## LuAlSi2O7 (C2)
r²SCAN+D3(BJ)-ATM results
remark: doubtful
direction-averaged hole mass mh (harmonic mean): 2.776 m_0

## Mg3BeH4F4 (C2)
mTASK results
remark: doubtful
direction-averaged hole mass mh (harmonic mean): 4.540 m_0